HISS predicts that a Si dangling bond (backed by two Si and one O) near the interface of SiO2 on Si(001) under 1.5% biaxial tension (0.8 Å deep in Si, measured from interface 2) (remark: one site in one model; one charge is only metastable; the same calculation in HSE06 failed its lab check) has a 0/-1 trap level above the silicon valence band edge of 1.64 eV.